Computed values

Crystal & Symmetry & System & Method & Result \\
\hline
CaIn$_{2}$N$_{2}$ & P6$_{3}$/mmc, no. 194 & carriers: both & HSE06 & complexity factor of the holes in HSE06 9.4; assured complexity factor of the holes in HSE06 9.4; least vertical distance from the holes' band to the next, near its edge, in HSE06 0.50 eV; mean mass of the heavier carrier in HSE06 0.46 mₑ \\
Cd5Zr2S4Cl10 & P-3m1 & - & HSE06+D3 & formation energy -1.41 eV/atom \\